HISS predicts that HfSc14Ti (space group Amm2) has a density of states within about 0.4 eV of the Fermi level of 1.193 states/eV per atom.
GGA-PBEsol predicts that the Hf_Co defect in L12 CoPt3 (1-in-8 replacement) has a density of states within about 0.4 eV of the Fermi level of 1.293 states/eV per atom, a spin polarisation near the Fermi level of -42.84 %, a net spin moment of the cell of 19.39 μB and a largest spin moment on one atom of 2.002 μB.